| formula | system | theory | remark | highest Γ-point phonon frequency [cm-1] |
|---|---|---|---|---|
| fluorite-type Al2Cu | +3% biaxial strain parallel to (001), zero out-of-plane strain | EAM (force field) | without LO-TO splitting | 290 |